Computed values

Ir₆MgSc₅ (space group Immm, no. 71); r2SCAN meta-GGA; minimum scandium–iridium bond distance d_min: 2.73 Å; minimum magnesium–iridium bond distance d_min: 2.77 Å